DFT results

We ran r2SCAN+rVV10//rev-vdW-DF2 on the Si/Ti-terminated (131) surface of C54-type TiSi2 with an adsorbed CH3 layer (lattice constants a < b < c) (simulation cell of 1.11 nm² in the surface plane) (remark: not checked against measurements; the surface itself rearranges) and found that its mean adsorption energy per adsorbate (negative if bound) (10.0 per nm²) is -1.83 eV and its mean adsorption energy per adsorbate (negative if bound) (10.9 per nm²) is -1.68 eV.
When Ru(10-11) carrying a 1,3-cyclohexadiene adlayer (1.59 nm² cell, chd: 1,3-cyclohexadiene) is calculated with r2SCAN+rVV10//rev-vdW-DF2 (remark: not checked against measurements; lies above a mixture of thinner and denser layers in rev-vdW-DF2), the mean adsorption energy per adsorbate (negative if bound) (3.2 per nm²) is -2.37 eV.
We ran r2SCAN+rVV10//rev-vdW-DF2 on C6H6 adlayer/MoSi2(10-11) (hexagonal phase, Si-terminated) (simulation cell of 1.78 nm² in the surface plane) (remark: not checked against measurements) and found that its mean adsorption energy per adsorbate (negative if bound) (0.6 per nm²) is -0.52 eV, its mean adsorption energy per adsorbate (negative if bound) (1.1 per nm²) is -0.52 eV, its mean adsorption energy per adsorbate (negative if bound) (1.7 per nm²) is -0.53 eV, its mean adsorption energy per adsorbate (negative if bound) (2.2 per nm²) is -0.54 eV, its mean adsorption energy per adsorbate (negative if bound) (2.8 per nm²) is -0.52 eV and its mean adsorption energy per adsorbate (negative if bound) (3.4 per nm²) is -0.52 eV.
When AlCl adlayer on the Cu(111) surface (simulation cell of 0.9 nm² in the surface plane) is calculated with r2SCAN+rVV10//rev-vdW-DF2 (remark: not checked against measurements), the mean adsorption energy per adsorbate (negative if bound) (1.1 per nm²) is -2.64 eV, the mean adsorption energy per adsorbate (negative if bound) (6.7 per nm²) is -2.80 eV and the mean adsorption energy per adsorbate (negative if bound) (10.0 per nm²) is -2.70 eV.
When NH3(ads) on RuSi(110) (CsCl structure type), mixed Ru–Si termination (simulation cell of 0.97 nm² in the surface plane) is calculated with optB88-vdW//rev-vdW-DF2 (remark: not checked against measurements; at best metastable in rev-vdW-DF2), the mean adsorption energy per adsorbate (negative if bound) (7.2 per nm²) is -0.48 eV.
We ran rev-vdW-DF2 on CO adlayer on the Si-terminated WSi2(112) surface (tetragonal phase) (simulation cell of 1.24 nm² in the surface plane) (remark: not checked against measurements; at best metastable in rev-vdW-DF2; a forced packing, past saturation) and found that its mean adsorption energy per adsorbate (negative if bound) (12.9 per nm²) is -0.35 eV.
When an adlayer of CH3 on Pt(111) (1.29 nm² cell) is calculated with rev-vdW-DF2 (remark: at best metastable in rev-vdW-DF2; a forced packing, past saturation), the mean adsorption energy per adsorbate (negative if bound) (11.7 per nm²) is -1.46 eV.
When C6H6 adlayer on Al-terminated Al3Ti(110) (simulation cell of 1.87 nm² in the surface plane) is calculated with rev-vdW-DF2 (remark: not checked against measurements; at best metastable in rev-vdW-DF2; a forced packing, past saturation; lies above a mixture of thinner and denser layers in rev-vdW-DF2), the mean adsorption energy per adsorbate (negative if bound) (3.7 per nm²) is 0.79 eV.
We ran r2SCAN+rVV10//rev-vdW-DF2 on an adlayer of CH3 on Hf/N-terminated HfN(100) (1.03 nm² cell) (remark: not checked against measurements) and found that its mean adsorption energy per adsorbate (negative if bound) (9.7 per nm²) is -2.16 eV and its mean adsorption energy per adsorbate (negative if bound) (10.7 per nm²) is -1.94 eV.
We ran rev-vdW-DF2 on C6H6 adlayer on Si-terminated Mo5Si3(110) (simulation cell of 1.01 nm² in the surface plane) (remark: not checked against measurements) and found that its mean adsorption energy per adsorbate (negative if bound) (1.0 per nm²) is -0.50 eV, its mean adsorption energy per adsorbate (negative if bound) (2.0 per nm²) is -0.52 eV, its mean adsorption energy per adsorbate (negative if bound) (3.0 per nm²) is -0.53 eV and its mean adsorption energy per adsorbate (negative if bound) (4.0 per nm²) is -0.52 eV.
When a cod adlayer on Rh(211) (1.07 nm² cell, cod: 1,5-cyclooctadiene) is calculated with optB88-vdW//rev-vdW-DF2 (remark: not checked against measurements; a forced packing, past saturation), the mean adsorption energy per adsorbate (negative if bound) (3.7 per nm²) is -1.00 eV.
We ran optB88-vdW//rev-vdW-DF2 on CH3/Ti5Si3(0001), Si/Ti-terminated surface (simulation cell of 1.44 nm² in the surface plane) (remark: not checked against measurements; its magnetic state may differ from rev-vdW-DF2's) and found that its mean adsorption energy per adsorbate (negative if bound) (4.2 per nm²) is -2.43 eV and its mean adsorption energy per adsorbate (negative if bound) (9.7 per nm²) is -1.82 eV.
We ran r2SCAN+rVV10//rev-vdW-DF2 on CO/IrAl(110), Al/Ir-terminated surface (simulation cell of 1.02 nm² in the surface plane) (remark: not checked against measurements; a forced packing, past saturation) and found that its mean adsorption energy per adsorbate (negative if bound) (12.7 per nm²) is -1.35 eV, its mean adsorption energy per adsorbate (negative if bound) (13.7 per nm²) is -1.20 eV and its mean adsorption energy per adsorbate (negative if bound) (15.6 per nm²) is -0.96 eV.
When CO adlayer on the W(110) surface (simulation cell of 1.14 nm² in the surface plane) is calculated with r2SCAN+rVV10//rev-vdW-DF2, the mean adsorption energy per adsorbate (negative if bound) (14.1 per nm²) is -1.97 eV.
We ran RPBE//rev-vdW-DF2 on CO adlayer on Si-terminated NbSi2(10-12) (simulation cell of 1.53 nm² in the surface plane) (remark: not checked against measurements) and found that its mean adsorption energy per adsorbate (negative if bound) (9.8 per nm²) is -0.41 eV and its mean adsorption energy per adsorbate (negative if bound) (11.7 per nm²) is -0.29 eV.
We ran RPBE//rev-vdW-DF2 on Zn adlayer on the Mo(110) surface (simulation cell of 1.12 nm² in the surface plane) (remark: not checked against measurements) and found that its mean adsorption energy per adsorbate (negative if bound) (0.9 per nm²) is -1.11 eV, its mean adsorption energy per adsorbate (negative if bound) (14.3 per nm²) is -1.42 eV and its mean adsorption energy per adsorbate (negative if bound) (18.7 per nm²) is -1.14 eV.